Calculated properties

ordered Zr0.25Ti0.75O2 (Cm, monoclinic), (100) in-plane biaxial strain of -1% by revPBE (remark: doubtful) -> mean electron effective mass 2.01 electron masses